1. CaTi2O5 (Pbam): r2SCANh ΔH$_f$ -3.44 eV/atom
2. monoclinic ordered SrMg$_2$In$_{0.75}$Ga$_{0.75}$Al$_{0.5}$N$_4$ (Pm): HSE06 computed E$_g$ 2.58 eV